Simulation summary

Formula, Space group, Theory, Formation energy [eV/atom]
yttrium cobalt gallium telluride YCoGaTe5, No. 1, r2SCAN+rVV10, -0.7
intermetallic YNi2Sn, No. 225, r2SCAN meta-GGA, -0.4
zirconium iron tin boride Zr2Fe5SnB2, No. 127, r2SCAN meta-GGA, -0.2
manganese silver arsenide Mn5AgAs2, No. 13, r2SCAN+rVV10, -0.2
Sr5CoP4, P1, r2SCAN meta-GGA, -1.1
Mg2Al4ZrSiN8, Pm, r2SCAN meta-GGA, -1.5
MnGe2O4(AsO4), No. 1, HSE06 hybrid DFT, -1.5
gadolinium molybdenum oxide Gd2MoO5, No. 8, r2SCAN meta-GGA, -3.2